When 8H-carborundum (space group P6₃mc, no. 186) is calculated with HSE, the mean electron effective mass is 0.37 electron masses. Experimentally, SiC (phase not stated) has an electron mass of 0.6 m_e.

We ran GGA-PBEsol on La₂FeAlO₆ (space group C2/m, no. 12) and found that its net magnetic moment is 0.50 μB per atom.